DFT results

DFT-r2SCAN predicts that a Cu atom occupying a Li lattice site in NbLi3S4 (space group P-43m, no. 215) (substitution level 1/12) has a substitutional energy of 1.64 eV. TPSS gives an In atom occupying a Pd lattice site (next to 6 Pd and 6 Pt) in Pd3Pt5 (space group P2/m, no. 10) (with 16.7% indium) (remark: doubtful) an electronic density of states near the Fermi level (within about 0.4 eV) of 1.201 states/eV per atom. DFT-r2SCAN gives neutral H at an interstitial site in calcium iodide (space group Pnnm, no. 58) (calcium-rich, 24 atoms/cell) an E_form of 2.19 eV. DFT-HSE06 gives a neutral Al-on-Te antisite in Al2CTe (space group R3m, no. 160) (supercell of 64 atoms) (remark: doubtful) a M_tot per cell of 1 Bohr magnetons. DFT (LDA) predicts that the (0 1 0) surface of zirconium diphosphide (space group Pnma, no. 62) (t_film = 5.2 Å) has an electronic density of states near the Fermi level (within about 0.2 eV) of 0.253 states/eV per atom. DFT-r2SCAN predicts that a Si atom occupying a P lattice site in CuCaP (space group P63/mmc, no. 194) (substitution level 1/8) has a length of lattice vector a of 4.009 Å, a c of 8.014 Å, a mean dopant-site bond length (CN = 3) of 2.322 Å and a relative change in mean atomic volume of 1.196 %. DFT-PBE gives the (1 0 0) surface of SnCu2Ag (space group Ama2, no. 40) (t_film = 8.9 Å) an electronic density of states near the Fermi level (within about 0.2 eV) of 0.283 states/eV per atom. WC gives NiCoFe2 (space group P4/mmm, no. 123) an electronic density of states near the Fermi level (within about 0.2 eV) of 1.156 states/eV per atom, a ⟨v_F⟩ of 2.389 10⁵ m/s, a spin polarization P close to the Fermi level of -74.92 % and a largest on-site spin moment of 2.768 Bohr magnetons. r2SCAN+rVV10 predicts that As substituting for S (3-fold site) in PbHgS2 (space group R3m) (7.14% As) has a length of lattice vector a of 4.067 Å, a c of 22.55 Å, a mean dopant-site bond length (CN = 3) of 2.607 Å and a relative change in mean atomic volume of 0.303 %. DFT-r2SCAN predicts that BiY2O2 (space group I4/mmm, no. 139) has an electronic density of states near the Fermi level (within about 0.2 eV) of 0.119 states/eV per atom. r2SCAN+D3(BJ)-ATM predicts that a P atom occupying a S lattice site (site 2 of 3) in titanium trisulfide (space group P21/m, no. 11) (substitution level 1/24) (remark: doubtful: it includes the strain energy of another functional's geometry) has a substitutional energy of 2.39 eV. DFT-PBE predicts that a neutral Ni-on-Al antisite (6-fold site) in δ-Ni2Al3 (supercell of 30 atoms) has an average nearest-neighbor outward relaxation at the defect site of 0.022 Å and a maximum atomic displacement in the host lattice of 0.104 Å. PBE+D3 predicts that a freestanding sheet of BiSbSeTe2 (space group P21/m, no. 11) (1-layer-thick film) has a conduction-band effective mass of 0.10 mₑ. DFT-PBEsol predicts that CrAgSeTe (space group Cm, no. 8) has a largest on-site spin moment of 2.740 Bohr magnetons. DFT-PBEsol gives an Al atom occupying a Si lattice site (site 2 of 2) in palladium silicide (space group P31m, no. 157) (substitution level 1/9) an electronic density of states near the Fermi level (within about 0.4 eV) of 0.256 states/eV per atom. DFT-r2SCAN predicts that the (010) surface of SnGeSb2Te5 (space group Cm) (6.2 Å film) has a theoretical smallest valence-to-conduction band gap at the same k-point of 0.996 eV.